DFT results

According to a collision-limit estimate on PBE0-D3(BJ), the gas-phase reaction YCl2Br → YCl2 + Br (remark: not checked against measurements) has a log₁₀ of the upper-bound high-pressure-limit rate coefficient in s⁻¹ at 200 °C of -32.7, a log₁₀ of the upper-bound high-pressure-limit rate coefficient in s⁻¹ at 300 °C of -24.1 and a log₁₀ of the upper-bound high-pressure-limit rate coefficient in s⁻¹ at 400 °C of -18.1.